DFT results

monoclinic WIr₂TiRb₂O₁₂ (Cm) | r²SCAN | calculated density 6.15 g/cc | decomposition energy ΔEd (compound minus competing phases) 43 meV per atom | cohesive energy 5.22 eV per atom
PoTe2 (P-3m1) | r2SCAN+rVV10 | calculated density 7.26 g/cc | cohesive energy 2.50 eV per atom